tetragonal ZrNi₂Al₅ [I4/mmm, tetragonal], (114) slab by r2SCAN -> ΔE_F* (r2SCAN) -1.723 eV
monoclinic Ti₅TaC₅ [C2/m, monoclinic] by PBEsol -> volume 11 Å³ per atom
orthorhombic Y₄C₅ [Pmc2₁, orthorhombic] by r2SCAN -> volume 16 Å³ per atom
Mn2AgZn9 [P4/mmm] by r2SCAN -> volume 14 Å³ per atom
rhombohedral BiMgO₃ [R3, rhombohedral] by HSE06 -> magnetic moment per atom 0.0 Bohr magnetons per atom
Sr2AuSb [Fm-3m] by r²SCAN+rVV10 -> calculated energy gap 0.8 eV
RbGa7 [R-3m], (11-20) surface by r2SCAN -> work function Φ 3.7 eV
HfNb2C3 [Immm], (001) surface by r2SCAN -> surface formation energy 1.7 J/m²